HSE06 run on C-type Y2O3, Al_Y–H_i complex, charge +2, spin 1/2, on the Y site with 6 O at a mean 2.28 Å, about C1 symmetry, nucleus: Al with 4 O at 1.80 to 1.82 Å, part of the defect, 3.09 Å from the atom with the most spin finished: integrated spin magnetization in the atom's Voronoi volume = -0.005 electrons, integrated p spin density inside the atomic PAW sphere = -0.001 electrons, N_d↑ − N_d↓ in the atom's PAW sphere = -0.001 electrons
DD-PBE0 on HSE06 geometries run on InP, O_P–S_P complex, charge +1, spin 1/2, about Cs symmetry, nucleus: In with 1 O at 2.31 Å, 2 P at 2.58 Å and 1 S at 2.72 Å, with the most spin (remark: this charge is never the stable one) finished: integrated spin magnetization in the atom's Voronoi volume = 0.141 electrons